First-principles data

bcc Ta by DFT-r2SCAN -> D(E) averaged from about 0.2 eV below to about 0.2 eV above EF 1.275 states/eV per atom, Fermi-surface average of vF 6.073 10⁵ m/s
C2 Nb1 Ta1 in P4/mmm by DFT (LDA) -> D(E) averaged from about 0.2 eV below to about 0.2 eV above EF 0.324 states/eV per atom, Fermi-surface average of vF 8.715 10⁵ m/s
C2 Cr1 N2 W3 in Fmm2, +2.4% equibiaxial strain in (001), other strain components zero by WC -> D(E) averaged from about 0.2 eV below to about 0.2 eV above EF 0.412 states/eV per atom
B1 C1 Ta4 in I422, +4.5% [001]/[100] shear strain by DFT-PBEsol -> D(E) averaged from about 0.2 eV below to about 0.2 eV above EF 0.498 states/eV per atom, strain energy Es 13.78 meV per atom, τ 7.416 GPa